Relaxed structures from a DFT study of Mg on Ga's site next to Mn on Ga's site in GaN (P63mc)

They can include metastable forms, forms that only their symmetry keeps from distorting, and reference structures, such as a clean host or a free molecule. Many lattices were held, and may come from another functional. Learned potentials proposed many of the starting structures, and made any amorphous part.

A supercell with the defect (76 Ga, 1 Mg, 1 Mn and 78 N atoms, charge -1, net moment 4 μB), relaxed in HSE06:
156
Lattice="11.1438 -2.7574 5.1846 -1.592 -8.2721 10.3692 6.3679 -5.5148 -10.3692" pbc="T T T"
N 7.962 -6.431 -8.413
Ga 6.372 -7.35 -7.777
N 6.368 -7.353 -5.825
N 9.547 -7.351 -5.818
N 12.731 -7.346 -5.815
N 4.772 -4.597 -5.834
Ga 6.369 -9.19 -5.181
Ga 4.776 -6.432 -5.188
Ga 7.954 -6.437 -5.168
Ga 11.141 -6.432 -5.18
N 6.316 -3.646 -3.259
N 6.357 -9.208 -3.229
N 9.555 -9.202 -3.228
N 12.736 -9.191 -3.236
N 15.923 -9.191 -3.231
N 7.939 -6.493 -3.213
N 4.767 -6.445 -3.243
N 11.137 -6.43 -3.225
N 3.162 -3.673 -3.243
Ga 4.769 -10.119 -2.591
Ga 7.957 -10.11 -2.591
Ga 11.147 -10.115 -2.595
Ga 14.327 -10.107 -2.597
Ga 6.349 -7.368 -2.586
Ga 9.547 -7.362 -2.584
Ga 12.732 -7.353 -2.597
Ga 15.918 -7.353 -2.596
Ga 4.759 -4.598 -2.592
Mn 7.967 -4.598 -2.585
N 8.1 -4.676 -0.706
N 4.702 -4.643 -0.676
N 6.366 -12.869 -0.636
N 4.773 -10.117 -0.636
N 7.956 -10.111 -0.635
N 11.152 -10.12 -0.639
N 14.331 -10.107 -0.643
N 3.171 -7.374 -0.639
N 6.364 -7.361 -0.634
N 9.575 -7.387 -0.634
N 12.74 -7.358 -0.644
N 11.187 -4.599 -0.634
N 3.185 -1.839 -0.639
Ga 4.774 -11.954 0
Ga 11.147 -11.957 -0.002
Ga 7.955 -11.947 0.004
Ga 14.332 -11.943 0.001
Ga 6.364 -9.192 0.001
Ga 9.56 -9.21 0.002
Ga 12.738 -9.193 -0.002
Ga 7.982 -6.46 -0.014
Ga 4.763 -6.425 -0.012
Ga 11.15 -6.438 -0.002
Ga 14.328 -6.434 -0.003
Ga 3.191 -3.692 -0.012
Mg 6.381 -3.685 -0.047
Ga 1.6 -0.923 -0.001
N 7.962 -6.439 1.946
N 9.557 -3.681 1.948
N 9.552 -14.705 1.956
N 4.777 -11.95 1.956
N 11.141 -11.952 1.956
N 14.325 -11.952 1.955
N 7.957 -11.949 1.96
N 3.187 -9.192 1.951
N 6.37 -9.193 1.954
N 9.553 -9.198 1.957
N 12.732 -9.194 1.953
N 1.594 -6.432 1.953
N 4.773 -6.436 1.951
N 11.139 -6.436 1.953
N 3.184 -3.676 1.953
N 6.378 -3.683 2.01
Ga 6.368 -12.869 2.603
Ga 9.55 -12.873 2.595
Ga 12.733 -12.875 2.59
Ga 4.778 -10.108 2.588
Ga 7.96 -10.111 2.595
Ga 11.144 -10.115 2.594
Ga 14.325 -10.112 2.594
Ga 9.549 -7.354 2.589
Ga 12.731 -7.353 2.594
Ga 3.187 -7.35 2.587
Ga 6.366 -7.348 2.582
Ga 1.598 -4.592 2.589
Ga 4.794 -4.588 2.584
Ga 7.95 -4.592 2.589
Ga 11.146 -4.597 2.589
Ga 6.368 -1.86 2.585
Ga 3.188 -1.841 2.589
N 14.326 -15.628 4.544
N 12.731 -12.873 4.546
N 1.606 -10.11 4.541
N 4.781 -10.101 4.536
N 7.962 -10.107 4.546
N 11.141 -10.113 4.548
N 9.547 -7.353 4.545
N 12.714 -7.354 4.547
N 3.184 -7.349 4.542
N 6.368 -7.348 4.539
N 1.591 -4.592 4.546
N 11.146 -4.594 4.545
N 6.365 -12.865 4.561
N 9.546 -12.864 4.553
N 4.769 -4.599 4.553
N 7.969 -4.6 4.555
Ga 12.731 -14.71 5.181
Ga 14.322 -11.956 5.183
Ga 4.76 -11.936 5.187
Ga 7.959 -11.939 5.202
Ga 11.143 -11.95 5.186
Ga 3.19 -9.187 5.183
Ga 6.371 -9.185 5.181
Ga 9.553 -9.188 5.187
Ga 12.736 -9.191 5.181
Ga 1.596 -6.43 5.184
Ga 4.775 -6.432 5.183
Ga 7.958 -6.433 5.185
Ga 11.139 -6.433 5.183
Ga 3.185 -3.677 5.187
Ga 6.367 -3.677 5.169
Ga 9.554 -3.679 5.183
N 12.735 -14.706 7.137
N 11.155 -11.946 7.138
N 3.172 -9.175 7.127
N 6.376 -9.179 7.126
N 9.564 -9.173 7.14
N 1.589 -6.431 7.138
N 4.777 -6.437 7.139
N 7.962 -6.431 7.139
N 11.147 -6.427 7.139
N 8.001 -11.901 7.157
Ga 9.559 -12.86 7.786
Ga 12.741 -12.868 7.775
Ga 1.598 -10.113 7.776
Ga 4.772 -10.094 7.778
Ga 7.966 -10.086 7.784
Ga 11.147 -10.107 7.776
Ga 0.001 -7.354 7.778
Ga 3.181 -7.35 7.781
Ga 6.369 -7.352 7.78
Ga 9.557 -7.343 7.779
N 7.969 -10.104 9.737
N 11.15 -10.108 9.732
N 4.782 -10.023 9.695
N 3.173 -7.336 9.734
N 6.382 -7.337 9.732
N 9.556 -7.349 9.733
Ga 7.996 -11.956 10.357
Ga 11.166 -11.947 10.373
Ga 3.201 -9.191 10.359
Ga 6.357 -9.188 10.36
Ga 9.555 -9.189 10.371
N 11.147 -11.947 12.326
N 6.368 -9.192 12.323
N 9.551 -9.197 12.326
Ga 7.954 -10.116 12.954
